Relaxed structures from a DFT study of Al(CH3CH(CH2)CH3)3 adsorbed on Al/Ni-terminated NiAl(110) precovered with 3.0 (EtCp) per nm²

They can include metastable forms and reference structures, such as a clean host or a free molecule. Learned potentials proposed many of the starting structures, and made any amorphous part.

A slab (Al57C47H72Ni56), relaxed in rev-vdW-DF2 with the first 56 atoms held:
232
Lattice="14.112 0 0 -4.704 11.6418 0 0 0 30" pbc="T T F"
Ni 0 0 6
Ni 7.056 0 6
Al 4.704 0.832 6
Al 11.76 0.832 6
Ni 2.352 1.663 6
Ni 9.408 1.663 6
Al 0 2.495 6
Al 7.056 2.495 6
Ni 4.704 3.326 6
Ni 11.76 3.326 6
Al 2.352 4.158 6
Al 9.408 4.158 6
Ni 0 4.989 6
Ni 7.056 4.989 6
Al -2.352 5.821 6
Al 4.704 5.821 6
Ni 2.352 6.652 6
Ni 9.408 6.652 6
Al 0 7.484 6
Al 7.056 7.484 6
Ni -2.352 8.316 6
Ni 4.704 8.316 6
Al 2.352 9.147 6
Al 9.408 9.147 6
Ni 0 9.979 6
Ni 7.056 9.979 6
Al -2.352 10.81 6
Al 4.704 10.81 6
Ni 3.528 0 8.037
Ni 10.584 0 8.037
Al 1.176 0.832 8.037
Al 8.232 0.832 8.037
Ni 5.88 1.663 8.037
Ni 12.936 1.663 8.037
Al 3.528 2.495 8.037
Al 10.584 2.495 8.037
Ni 1.176 3.326 8.037
Ni 8.232 3.326 8.037
Al -1.176 4.158 8.037
Al 5.88 4.158 8.037
Ni 3.528 4.989 8.037
Ni 10.584 4.989 8.037
Al 1.176 5.821 8.037
Al 8.232 5.821 8.037
Ni -1.176 6.652 8.037
Ni 5.88 6.652 8.037
Al 3.528 7.484 8.037
Al 10.584 7.484 8.037
Ni 1.176 8.316 8.037
Ni 8.232 8.316 8.037
Al -1.176 9.147 8.037
Al 5.88 9.147 8.037
Ni -3.528 9.979 8.037
Ni 3.528 9.979 8.037
Al 1.176 10.81 8.037
Al 8.232 10.81 8.037
Ni 9.413 1.651 10.049
Ni 11.773 3.294 10.038
Al 9.397 4.169 9.992
Al -2.345 5.822 10.017
Al -0.003 7.494 10.013
Ni 4.709 8.302 10.013
Al 2.334 9.141 10.006
Al 4.713 10.819 10.033
Ni 14.105 0.004 10.105
Al 4.697 0.842 10.092
Al 11.761 0.83 10.141
Ni 2.364 1.67 10.057
Al 0.01 2.514 10.128
Al 7.022 2.471 10.084
Ni 4.729 3.35 10.132
Al 2.349 4.166 10.123
Ni 0.054 5.012 10.089
Ni 7.01 4.968 10.091
Al 4.715 5.836 10.054
Ni 2.338 6.623 10.064
Ni 9.412 6.681 10.066
Al 7.048 7.471 10.081
Ni -2.373 8.334 10.069
Al 9.424 9.157 10.067
Ni -0.018 10.002 10.057
Ni 7.088 9.999 10.094
Al -2.349 10.823 10.091
Ni 2.31 11.632 10.053
Ni 8.291 3.351 11.921
Ni 10.558 4.972 11.91
Ni -1.152 6.676 11.929
Ni 1.135 8.292 11.94
Ni 3.497 9.992 11.912
Al 8.152 0.863 12.046
Al -1.226 4.246 12.027
Ni 3.618 5.081 12.026
Al 3.447 7.596 12.042
Ni 8.256 8.281 12.001
Al 5.847 9.151 12.027
Ni 3.541 0.012 12.118
Al 1.178 0.873 12.07
Al 10.548 2.535 12.099
Al 3.495 2.564 12.079
Al 8.237 5.789 12.074
Ni 5.816 6.705 12.135
Al -1.164 9.11 12.134
Ni -3.473 9.957 12.066
Al 8.241 10.803 12.126
Ni 5.706 11.64 12.133
Ni 5.81 1.592 12.193
Ni 12.89 1.795 12.203
Ni 1.187 3.386 12.225
Al 10.631 7.388 12.191
Al 1.193 10.698 12.163
Al 5.988 4.109 12.251
Al 1.2 5.873 12.342
C 4.955 5.598 13.93
H 8.523 8.534 13.902
H 3.843 5.498 13.957
C 9.625 8.392 14.023
C 10.561 0.9 14.059
C 4.656 1.354 14.055
C 11.718 1.837 14.136
C 6.349 11.199 14.095
C 7.818 11.228 14.141
C 3.996 0.046 14.172
C 12.906 1.014 14.151
H -0.052 3.303 14.283
C 5.631 6.819 14.301
C -3.58 9.493 14.31
H -3.852 10.546 14.278
C 6.059 1.178 14.358
H 4.103 2.253 14.351
C 0.873 3.869 14.359
C 5.791 4.488 14.399
H 9.596 1.196 14.475
H -0.016 5.941 14.477
H 5.12 7.77 14.454
H 5.772 10.369 14.508
H 3.569 10.825 14.482
H 6.733 1.984 14.635
C 0.878 5.321 14.564
H 9.747 6.236 14.641
C 10.197 7.226 14.64
C 0.33 10.775 14.619
H -1.728 11.616 14.558
H -0.293 1.335 14.658
H 5.332 3.565 14.746
H 10.588 3.569 14.734
H 12.312 3.833 14.78
H 0.193 9.717 14.843
H 8.326 10.539 14.822
C 1.543 11.446 14.763
C 11.541 3.079 14.998
C 6.817 6.445 15.025
H 2.779 7.556 14.996
C 1.971 3.36 15.113
H 8.34 3.481 15.132
C 6.913 5.064 15.098
C -2.539 8.973 15.121
H 2.194 2.301 15.238
C -2.741 7.601 15.33
C 2.807 10.844 15.29
C 1.96 5.635 15.423
H 7.522 7.148 15.47
H 2.616 9.787 15.533
H -1.737 9.555 15.57
C 2.628 4.427 15.738
H -1.803 5.723 15.725
C 7.966 4.274 15.81
C 2.336 7.017 15.862
H 8.829 4.922 16.034
H 1.415 7.585 16.09
C -1.939 6.7 16.215
H -3.745 11.54 16.184
H 8.275 0.99 16.302
H 3.523 4.348 16.354
H -0.929 7.119 16.359
C 11.565 2.731 16.492
C 3.357 11.575 16.52
H 10.832 1.944 16.731
H 9.204 9.328 16.73
H 12.56 2.367 16.792
H 4.251 6.577 16.818
H 6.6 2.986 16.944
H 4.294 11.11 16.866
C 3.296 7.074 17.049
H 8.023 11.55 17
H 0.598 1.354 17.098
H 11.326 3.615 17.101
C 7.454 3.658 17.119
C 0.737 0.26 17.208
H 3.626 2.177 17.245
H 3.524 8.118 17.317
H 2.633 11.552 17.349
H 10.513 6.033 17.473
H 0.151 10.268 17.488
H 8.245 3.079 17.622
C -2.601 6.485 17.585
C 8.893 9.73 17.707
C 8.834 11.261 17.699
H 7.119 4.448 17.806
H 2.863 6.584 17.934
H -0.181 8.581 17.96
H 7.91 9.3 17.96
H 4.789 1.156 18.099
C 3.755 1.545 18.142
H -2.732 7.442 18.111
Al 2.435 0.069 18.221
H -1.991 5.824 18.22
C 0.297 9.52 18.288
H 1.38 9.333 18.369
H 9.615 9.367 18.456
H 1.946 3.605 18.586
H 4.531 4.22 18.604
C 13.151 0.153 19.081
H 13.075 1.252 19.082
H -2.321 9.307 19.202
C 3.59 2.427 19.405
H 7.478 11.389 19.413
C 2.174 3.012 19.488
H 5.652 3.138 19.461
C 4.631 3.547 19.472
C -1.811 10.248 19.477
H 1.399 2.228 19.566
C -0.301 9.98 19.62
H 9.201 11.507 19.835
H 0.198 10.927 19.905
H 3.742 1.787 20.298
H 2.059 3.666 20.366
H 4.514 4.153 20.384
H -0.478 7.985 20.471
H -2.234 10.519 20.466
C -0.003 8.95 20.715
H 1.079 8.776 20.826
H -0.397 9.279 21.688

A slab (Al57C47H72Ni56), relaxed in rev-vdW-DF2 with the first 56 atoms held:
232
Lattice="14.112 0 0 -4.704 11.6418 0 0 0 30" pbc="T T F"
Ni 0 0 6
Ni 7.056 0 6
Al 4.704 0.832 6
Al 11.76 0.832 6
Ni 2.352 1.663 6
Ni 9.408 1.663 6
Al 0 2.495 6
Al 7.056 2.495 6
Ni 4.704 3.326 6
Ni 11.76 3.326 6
Al 2.352 4.158 6
Al 9.408 4.158 6
Ni 0 4.989 6
Ni 7.056 4.989 6
Al -2.352 5.821 6
Al 4.704 5.821 6
Ni 2.352 6.652 6
Ni 9.408 6.652 6
Al 0 7.484 6
Al 7.056 7.484 6
Ni -2.352 8.316 6
Ni 4.704 8.316 6
Al 2.352 9.147 6
Al 9.408 9.147 6
Ni 0 9.979 6
Ni 7.056 9.979 6
Al -2.352 10.81 6
Al 4.704 10.81 6
Ni 3.528 0 8.037
Ni 10.584 0 8.037
Al 1.176 0.832 8.037
Al 8.232 0.832 8.037
Ni 5.88 1.663 8.037
Ni 12.936 1.663 8.037
Al 3.528 2.495 8.037
Al 10.584 2.495 8.037
Ni 1.176 3.326 8.037
Ni 8.232 3.326 8.037
Al -1.176 4.158 8.037
Al 5.88 4.158 8.037
Ni 3.528 4.989 8.037
Ni 10.584 4.989 8.037
Al 1.176 5.821 8.037
Al 8.232 5.821 8.037
Ni -1.176 6.652 8.037
Ni 5.88 6.652 8.037
Al 3.528 7.484 8.037
Al 10.584 7.484 8.037
Ni 1.176 8.316 8.037
Ni 8.232 8.316 8.037
Al -1.176 9.147 8.037
Al 5.88 9.147 8.037
Ni -3.528 9.979 8.037
Ni 3.528 9.979 8.037
Al 1.176 10.81 8.037
Al 8.232 10.81 8.037
Ni 9.414 1.651 10.049
Ni 11.773 3.294 10.038
Al 9.398 4.169 9.992
Al -2.345 5.822 10.017
Al -0.003 7.495 10.013
Ni 4.709 8.302 10.013
Al 2.335 9.141 10.007
Al 4.713 10.819 10.033
Ni 14.106 0.004 10.105
Al 4.698 0.842 10.091
Al 11.761 0.83 10.141
Ni 2.365 1.67 10.057
Al 0.011 2.514 10.128
Al 7.023 2.471 10.084
Ni 4.729 3.35 10.131
Al 2.349 4.166 10.123
Ni 0.054 5.012 10.089
Ni 7.01 4.968 10.091
Al 4.716 5.836 10.054
Ni 2.338 6.623 10.064
Ni 9.413 6.682 10.066
Al 7.049 7.471 10.081
Ni -2.373 8.334 10.07
Al 9.424 9.157 10.067
Ni -0.017 10.002 10.057
Ni 7.089 9.999 10.094
Al -2.348 10.824 10.091
Ni 2.31 11.632 10.053
Ni 8.292 3.351 11.921
Ni 10.558 4.972 11.91
Ni -1.152 6.676 11.929
Ni 1.135 8.292 11.94
Ni 3.497 9.992 11.912
Al 8.153 0.863 12.046
Al -1.224 4.246 12.028
Ni 3.618 5.08 12.025
Al 3.448 7.596 12.042
Ni 8.256 8.281 12
Al 5.847 9.151 12.027
Ni 3.542 0.013 12.118
Ni 10.411 -0.001 12.133
Al 1.179 0.873 12.07
Al 10.549 2.535 12.1
Al 3.496 2.564 12.079
Al 8.237 5.789 12.074
Ni 5.817 6.706 12.135
Al -1.163 9.111 12.135
Ni -3.473 9.957 12.066
Al 8.241 10.803 12.126
Ni 5.812 1.593 12.192
Ni 12.892 1.796 12.203
Ni 1.189 3.387 12.225
Al 10.632 7.389 12.191
Al 1.194 10.699 12.163
Al 5.988 4.11 12.25
Al 1.201 5.873 12.342
C 4.958 5.6 13.93
H 8.527 8.535 13.903
H 3.847 5.5 13.958
C 9.628 8.395 14.025
C 10.564 0.902 14.059
C 4.658 1.356 14.055
C 11.721 1.838 14.136
C 6.351 11.201 14.096
C 7.82 11.229 14.141
C 4 0.048 14.172
C 12.909 1.015 14.151
H -0.049 3.305 14.284
C 5.634 6.821 14.301
C -3.577 9.496 14.311
H -3.85 10.549 14.28
C 6.061 1.18 14.359
H 4.105 2.255 14.351
C 0.877 3.87 14.36
C 5.795 4.489 14.399
H 9.599 1.198 14.475
H -0.012 5.943 14.478
H 5.123 7.772 14.454
H 5.774 10.371 14.509
H 3.572 10.828 14.484
H 6.735 1.988 14.635
C 0.883 5.322 14.565
H 9.753 6.238 14.641
C 10.203 7.229 14.64
C 0.334 10.778 14.62
H -1.725 11.616 14.556
H -0.29 1.335 14.658
H 5.335 3.566 14.746
H 10.59 3.569 14.736
H 12.314 3.836 14.777
H 0.198 9.72 14.843
H 8.327 10.54 14.822
C 1.546 11.449 14.765
C 11.545 3.081 14.998
C 6.821 6.446 15.024
H 2.788 7.555 14.995
C 1.975 3.362 15.113
H 8.342 3.48 15.13
C 6.917 5.065 15.096
C -2.534 8.976 15.121
H 2.198 2.302 15.238
C -2.736 7.604 15.329
C 2.811 10.849 15.292
C 1.965 5.637 15.423
H 7.526 7.149 15.469
H 2.62 9.793 15.539
H -1.733 9.559 15.57
C 2.633 4.429 15.738
H -1.79 5.729 15.722
C 7.971 4.275 15.807
C 2.344 7.018 15.861
H 8.836 4.923 16.026
H 1.424 7.588 16.087
C -1.932 6.704 16.215
H -3.716 11.56 16.182
H 8.281 0.998 16.298
H 3.529 4.35 16.353
H -0.925 7.127 16.364
C 11.575 2.733 16.491
C 3.363 11.584 16.52
H 10.846 1.943 16.733
H 9.232 9.348 16.735
H 12.572 2.373 16.789
H 4.256 6.574 16.819
H 6.607 2.992 16.948
H 4.299 11.118 16.865
C 3.303 7.075 17.048
H 8.054 11.572 17
H 0.631 1.374 17.099
H 11.334 3.616 17.102
C 7.463 3.663 17.119
C 0.769 0.279 17.208
H 3.664 2.192 17.257
H 3.534 8.118 17.315
H 2.64 11.564 17.35
H 10.519 6.021 17.463
H 0.208 10.289 17.484
H 8.255 3.085 17.62
C -2.599 6.481 17.581
C 8.92 9.752 17.711
C 8.864 11.283 17.7
H 7.131 4.456 17.805
H 2.867 6.588 17.935
H -0.119 8.595 17.934
H 7.935 9.325 17.962
H 4.82 1.168 18.117
H -2.739 7.435 18.109
Al 2.469 0.079 18.216
C 3.786 1.559 18.154
H -1.987 5.822 18.216
C 0.349 9.533 18.278
H 1.431 9.351 18.371
H 9.639 9.389 18.462
H 1.982 3.624 18.583
H 4.57 4.23 18.623
C 13.182 0.177 19.081
H 13.108 1.276 19.081
H -2.277 9.298 19.137
C 3.615 2.441 19.417
C -1.779 10.236 19.444
H 7.508 11.415 19.412
C 2.201 3.033 19.489
H 5.68 3.142 19.486
C 4.661 3.556 19.491
H 1.423 2.253 19.564
C -0.27 9.975 19.607
H 9.231 11.531 19.836
H 0.22 10.92 19.91
H 3.757 1.8 20.311
H 2.084 3.691 20.363
H 4.542 4.162 20.403
H -0.446 7.967 20.427
H -2.222 10.478 20.432
C 0.017 8.932 20.693
H 1.099 8.764 20.82
H -0.395 9.245 21.664

A slab (Al57C47H72Ni56), relaxed in rev-vdW-DF2 with the first 56 atoms held:
232
Lattice="14.112 0 0 -4.704 11.6418 0 0 0 30" pbc="T T F"
Ni 0 0 6
Ni 7.056 0 6
Al 4.704 0.832 6
Al 11.76 0.832 6
Ni 2.352 1.663 6
Ni 9.408 1.663 6
Al 0 2.495 6
Al 7.056 2.495 6
Ni 4.704 3.326 6
Ni 11.76 3.326 6
Al 2.352 4.158 6
Al 9.408 4.158 6
Ni 0 4.989 6
Ni 7.056 4.989 6
Al -2.352 5.821 6
Al 4.704 5.821 6
Ni 2.352 6.652 6
Ni 9.408 6.652 6
Al 0 7.484 6
Al 7.056 7.484 6
Ni -2.352 8.316 6
Ni 4.704 8.316 6
Al 2.352 9.147 6
Al 9.408 9.147 6
Ni 0 9.979 6
Ni 7.056 9.979 6
Al -2.352 10.81 6
Al 4.704 10.81 6
Ni 3.528 0 8.037
Ni 10.584 0 8.037
Al 1.176 0.832 8.037
Al 8.232 0.832 8.037
Ni 5.88 1.663 8.037
Ni 12.936 1.663 8.037
Al 3.528 2.495 8.037
Al 10.584 2.495 8.037
Ni 1.176 3.326 8.037
Ni 8.232 3.326 8.037
Al -1.176 4.158 8.037
Al 5.88 4.158 8.037
Ni 3.528 4.989 8.037
Ni 10.584 4.989 8.037
Al 1.176 5.821 8.037
Al 8.232 5.821 8.037
Ni -1.176 6.652 8.037
Ni 5.88 6.652 8.037
Al 3.528 7.484 8.037
Al 10.584 7.484 8.037
Ni 1.176 8.316 8.037
Ni 8.232 8.316 8.037
Al -1.176 9.147 8.037
Al 5.88 9.147 8.037
Ni -3.528 9.979 8.037
Ni 3.528 9.979 8.037
Al 1.176 10.81 8.037
Al 8.232 10.81 8.037
Al 11.764 0.836 10.012
Ni 2.381 1.64 10.036
Ni 9.396 1.689 10.034
Al 0.006 2.483 10.025
Al 2.359 4.148 10.003
Ni 7.062 4.963 10.039
Al 4.706 5.796 10.019
Ni 7.056 0.01 10.078
Al 4.7 0.819 10.117
Al 7.052 2.492 10.098
Ni 4.733 3.302 10.066
Ni 11.761 3.339 10.069
Al 9.427 4.166 10.104
Ni -0.027 4.972 10.06
Al 11.752 5.806 10.085
Ni 2.387 6.679 10.073
Ni 9.423 6.651 10.062
Al 0.017 7.449 10.095
Al 7.079 7.512 10.066
Ni -2.303 8.312 10.138
Ni 4.675 8.295 10.081
Al 9.397 9.147 10.122
Al 2.362 9.159 10.05
Ni -0.031 9.923 10.088
Ni 7.078 10.002 10.102
Al -2.334 10.807 10.058
Al 4.696 10.788 10.059
Ni 9.405 11.597 10.064
Ni 10.631 0.018 11.93
Ni 12.908 1.618 11.946
Ni 1.241 3.32 11.942
Ni 3.524 4.941 11.934
Ni 5.856 6.623 11.915
Al 1.104 0.923 12.04
Al 8.203 5.809 12.038
Ni 1.283 8.304 12.028
Ni -3.471 10.038 12.04
Al 1.117 10.825 12.004
Al 8.319 0.775 12.055
Al 3.542 2.481 12.1
Al 10.61 2.465 12.097
Ni 8.239 3.331 12.093
Al 1.209 5.759 12.056
Ni -1.169 6.558 12.076
Al 10.544 7.516 12.056
Al 5.864 9.152 12.072
Ni 3.502 9.961 12.119
Ni 5.951 1.622 12.178
Al -1.083 4.033 12.181
Al 5.844 4.214 12.186
Ni 10.599 5 12.185
Ni 8.201 8.297 12.195
Ni -1.265 11.609 12.171
Al 3.592 7.372 12.274
Al -1.087 9.073 12.259
Al 8.246 10.827 12.36
H -3.412 10.331 13.813
H 1.173 8.396 13.895
C -2.275 10.444 13.855
C 7.349 1.826 13.999
C 11.48 6.2 13.968
C 2.288 8.488 13.982
C 7.906 3.17 14.148
C -1.174 6.118 14.123
C 7.349 8.979 14.085
H 6.266 8.783 14.189
C 2.901 9.793 14.22
H 7.958 0.954 14.285
C 5.942 1.89 14.306
C 10.924 4.904 14.311
H 10.914 7.093 14.266
H 2.272 10.682 14.344
C 2.971 0.005 14.457
H 2.477 0.977 14.454
H 8.921 3.295 14.52
H -0.573 6.953 14.478
C -1.548 9.327 14.476
H 5.34 1.025 14.56
H 12.112 1.94 14.643
C 6.812 3.996 14.618
C -0.907 4.774 14.599
H 8.04 6.896 14.556
C 8.258 7.962 14.565
H -2.023 8.363 14.608
C 7.856 10.26 14.619
C 5.647 3.233 14.742
H 9.904 4.804 14.679
C 3.09 7.515 14.67
H 7.218 11.137 14.749
C 12.008 4.074 14.777
H 2.833 6.46 14.774
H 3.502 3.177 14.853
H 0.082 4.414 14.884
H 6.893 5.048 14.895
H 4.212 4.759 15.138
C 4.028 9.56 15.07
C 4.352 3.685 15.343
C 11.875 2.72 15.398
C 4.135 8.196 15.355
C 9.218 8.583 15.392
H 4.7 10.335 15.439
C -0.687 9.857 15.482
C 8.968 9.962 15.452
C -0.797 11.248 15.451
H 10.82 2.554 15.679
H 5.574 6.673 15.813
H 10.011 8.073 15.941
H 0.172 0.302 15.974
H 0.796 8.398 16.069
H 4.402 0.272 16.159
H -0.268 2.555 16.328
C 5.118 7.559 16.291
H -3.347 10.692 16.367
C 9.686 10.916 16.356
H 5.944 8.261 16.495
C 0.047 9.067 16.526
C 12.783 2.541 16.62
H 7.866 0.203 16.749
H 8.647 2.485 16.721
H 8.311 5.559 16.741
H -1.431 7.47 16.802
H 10.338 0.472 16.908
C 4.297 3.429 16.858
H 12.587 1.581 17.117
H 4.434 2.362 17.087
H 0.618 9.765 17.162
H 3.326 3.743 17.271
H 12.625 3.348 17.351
H 5.088 3.988 17.38
H 10.549 4.437 17.386
H 3.63 6.439 17.437
C -0.9 8.228 17.4
H 7.801 7.026 17.616
C 4.455 7.145 17.613
C 8.299 0.582 17.698
C 8.233 2.122 17.681
H 7.168 2.436 17.653
C 8.245 6.026 17.737
C 9.75 0.096 17.762
H 10.248 6.774 17.821
H 5.113 10.637 17.761
C 9.151 10.829 17.795
H 8.066 11.01 17.83
H -1.654 8.865 17.887
H 4.037 8.025 18.126
H -0.34 7.696 18.185
H 9.332 9.825 18.211
H 7.535 5.421 18.337
H 5.179 6.664 18.288
C 10.28 4.694 18.428
C 9.614 6.087 18.416
H -4.465 11.564 18.447
H 10.239 0.451 18.688
H 2.747 10.51 18.749
H 6.433 0.331 18.808
C 2.769 11.609 18.83
H 11.236 4.748 18.981
Al 9.122 3.211 19.09
H 7.894 0.221 19.817
C 9.491 6.691 19.816
H 9.044 7.697 19.775
H 10.474 6.774 20.305
H 8.851 6.068 20.464
H 11.277 1.822 20.557
C 8.713 2.932 21.019
H 8.016 2.077 21.082
H 10.206 0.63 21.339
H 11.198 4.296 21.289
H 8.127 3.807 21.366
C 10.782 1.553 21.51
C 9.887 2.697 21.993
H 11.58 1.325 22.233
C 10.715 3.962 22.222
H 10.088 4.79 22.586
H 9.472 2.397 22.975
H 11.508 3.785 22.964

A slab (Al57C47H72Ni56), relaxed in rev-vdW-DF2 with the first 56 atoms held:
232
Lattice="14.112 0 0 -4.704 11.6418 0 0 0 30" pbc="T T F"
Ni 0 0 6
Ni 7.056 0 6
Al 4.704 0.832 6
Al 11.76 0.832 6
Ni 2.352 1.663 6
Ni 9.408 1.663 6
Al 0 2.495 6
Al 7.056 2.495 6
Ni 4.704 3.326 6
Ni 11.76 3.326 6
Al 2.352 4.158 6
Al 9.408 4.158 6
Ni 0 4.989 6
Ni 7.056 4.989 6
Al -2.352 5.821 6
Al 4.704 5.821 6
Ni 2.352 6.652 6
Ni 9.408 6.652 6
Al 0 7.484 6
Al 7.056 7.484 6
Ni -2.352 8.316 6
Ni 4.704 8.316 6
Al 2.352 9.147 6
Al 9.408 9.147 6
Ni 0 9.979 6
Ni 7.056 9.979 6
Al -2.352 10.81 6
Al 4.704 10.81 6
Ni 3.528 0 8.037
Ni 10.584 0 8.037
Al 1.176 0.832 8.037
Al 8.232 0.832 8.037
Ni 5.88 1.663 8.037
Ni 12.936 1.663 8.037
Al 3.528 2.495 8.037
Al 10.584 2.495 8.037
Ni 1.176 3.326 8.037
Ni 8.232 3.326 8.037
Al -1.176 4.158 8.037
Al 5.88 4.158 8.037
Ni 3.528 4.989 8.037
Ni 10.584 4.989 8.037
Al 1.176 5.821 8.037
Al 8.232 5.821 8.037
Ni -1.176 6.652 8.037
Ni 5.88 6.652 8.037
Al 3.528 7.484 8.037
Al 10.584 7.484 8.037
Ni 1.176 8.316 8.037
Ni 8.232 8.316 8.037
Al -1.176 9.147 8.037
Al 5.88 9.147 8.037
Ni -3.528 9.979 8.037
Ni 3.528 9.979 8.037
Al 1.176 10.81 8.037
Al 8.232 10.81 8.037
Al 4.703 0.839 9.999
Al -0.01 2.503 10.02
Al 7.053 2.495 10.011
Ni 4.702 3.338 10.037
Ni 11.763 3.327 9.995
Al 9.412 4.144 10.03
Ni 2.373 11.617 10.038
Ni 0.005 0.012 10.078
Al 11.743 0.82 10.079
Ni 9.429 1.635 10.066
Ni 2.329 1.665 10.062
Al 2.382 4.182 10.073
Ni -0.021 5.009 10.053
Ni 7.065 5.006 10.071
Al -2.339 5.838 10.064
Al 4.697 5.803 10.091
Ni 2.345 6.665 10.072
Ni 9.391 6.652 10.075
Al -0.017 7.487 10.122
Al 7.072 7.481 10.067
Ni -2.345 8.328 10.119
Ni 4.734 8.332 10.081
Al 2.35 9.142 10.072
Al 9.406 9.156 10.086
Ni -0.025 9.949 10.052
Ni 7.045 9.963 10.131
Al -2.382 10.82 10.071
Al 4.712 10.806 10.133
Ni 3.551 0.1 11.921
Ni 5.872 1.669 11.93
Ni 1.143 3.342 11.923
Ni 8.22 3.276 11.932
Ni 10.579 4.973 11.943
Ni 12.96 1.696 11.955
Ni 5.925 6.587 12.002
Al 3.588 7.457 12.036
Al 1.11 10.863 12.027
Al 8.188 0.87 12.101
Al 3.544 2.533 12.078
Al 10.611 2.561 12.122
Al -1.207 4.104 12.125
Al 5.889 4.095 12.116
Al 1.162 5.795 12.062
Al 10.574 7.453 12.092
Ni 1.267 8.261 12.119
Ni 8.273 8.279 12.073
Al 5.892 9.116 12.141
Al -1.215 9.239 12.122
Ni 3.396 10.018 12.124
Ni -3.594 10.055 12.076
Al 8.222 10.879 12.113
Ni 10.575 0.117 12.196
Ni 3.514 4.997 12.246
Al 8.283 5.703 12.191
Ni -1.215 6.561 12.183
Al 1.161 0.933 12.264
H 6.267 6.726 13.981
C 1.02 7.318 14.04
C 3.568 10.978 14.04
C 9.495 0.189 14.124
C -0.222 6.492 14.132
C 7.375 6.691 14.05
C -1.319 7.419 14.137
C 0.641 8.707 14.057
C -0.824 8.806 14.132
C 3.972 9.6 14.082
C 5.91 10.928 14.141
H 3.006 0.077 14.15
C 5.44 9.528 14.154
C 1.921 0.106 14.316
C 8.204 7.858 14.279
H 7.822 8.872 14.303
H -3.261 9.552 14.282
H 2.265 4.833 14.407
C 3.356 4.761 14.378
C -3.628 10.574 14.361
H 3.492 2.495 14.51
H 1.947 6.972 14.498
H 3.342 8.821 14.515
H 1.277 9.483 14.482
H 2.624 11.329 14.464
H 0.372 4.441 14.614
C 8.081 5.57 14.602
H -2.28 7.147 14.574
H 6.854 11.226 14.593
H 8.733 2.146 14.681
C 3.932 3.465 14.742
H 7.691 4.555 14.657
H 5.337 0.968 14.794
H 5.893 8.811 14.847
H -1.271 9.543 14.805
C 1.202 1.17 14.927
H 10.471 1.94 14.888
H -1.31 4.831 14.913
C 9.503 1.423 15.007
C -0.289 5.242 14.991
C 9.336 7.424 15.027
H 1.555 2.191 15.061
C 4.138 5.727 15.14
C 9.301 10.954 15.056
C 9.268 6.039 15.22
H 3.957 6.802 15.18
C -0.037 0.672 15.391
H 10.501 4.307 15.436
H 8.514 10.275 15.376
H 10.089 8.08 15.46
H 12.819 2.388 15.618
C 5.017 3.649 15.583
H 6.917 2.677 15.707
C 5.126 5.062 15.837
C 5.391 1.166 15.88
C 10.21 5.198 16.023
C 5.904 2.581 16.144
C 13.073 1.466 16.173
H 11.134 5.764 16.223
H 6.065 0.417 16.327
H 12.14 0.89 16.269
H 4.379 1.027 16.296
C 9.287 1.038 16.477
H 5.88 5.524 16.476
C 0.048 5.552 16.456
H 8.304 0.568 16.629
H 1.095 5.877 16.566
H 2.124 9.858 16.64
H 10.049 0.318 16.813
H -0.599 6.353 16.848
H 1.04 8.481 16.775
H -2.185 10.488 16.905
H 9.341 1.922 17.128
H -0.092 4.659 17.083
H 6.039 2.743 17.23
H 8.666 4.195 17.206
H -1.72 8.816 17.206
C 9.597 4.761 17.363
C 1.555 9.255 17.375
H 0.408 2.397 17.523
C -0.532 1.828 17.577
H 9.558 9.854 17.63
H 3.131 7.814 17.743
C -1.773 9.817 17.685
H 10.295 4.127 17.931
H 9.351 5.639 17.98
H 10.056 8.198 18.044
H 12.839 2.435 18.122
H 4.137 10.05 18.094
H -0.333 0.919 18.164
H 2.823 1.064 18.175
Al 0.083 10.347 18.166
C 2.557 8.565 18.324
H 3.906 2.464 18.383
C 9.976 9.228 18.432
C 3.248 1.758 18.918
C 3.568 9.558 18.899
C -2.76 9.743 18.867
H 5.918 0.837 18.978
H 1.087 7.107 19.033
H 2.415 2.341 19.341
H 9.261 9.216 19.271
H -2.898 10.764 19.269
C 1.829 7.811 19.44
C 5.17 0.167 19.452
H 3.066 10.347 19.483
H -1.993 7.849 19.623
H 4.288 9.055 19.563
C 4.02 1.022 20.018
C -2.196 8.869 19.992
H 2.529 7.239 20.068
H 1.297 8.516 20.106
H 1.02 11.349 20.295
H -1.249 9.275 20.391
H 3.31 0.346 20.533
H 5.24 2.73 20.591
H -2.894 8.786 20.839
C 4.533 2.025 21.058
H 3.71 2.613 21.496
H 5.062 1.514 21.877
